formula	symmetry	theory	result
MgRuB	Fddd	DFT (r2SCAN)	worst-axis ρ0λ 27.9 ×10⁻¹⁶ Ω m²
C₁₈H₂₄CuN₂O₁₆S₂	P-1	r²SCAN+rVV10 shifted to the HSE06 gap	direct absorption onset at α = 1 μm⁻¹ 5.39 eV; calculated absorption onset energy minus bandgap 1.17 eV; direct absorption onset at α = 10 μm⁻¹ 6.06 eV; direct-transition absorption coefficient α(589 nm) 0.00 per μm; theoretical maximum power conversion efficiency of a 0.5 μm thick solar cell from direct absorption 0.0 %
TiTaMoRu	P4mm	DFT (r2SCAN)	imaginary dielectric function ε2 (interband only) at 3 eV 20; imaginary dielectric function ε2 (interband only) at 5 eV 17
MnFe₅	Cmmm	DFT (r2SCAN)	μ0M 2.69 T; spin polarization of the density of states at the Fermi level -65 %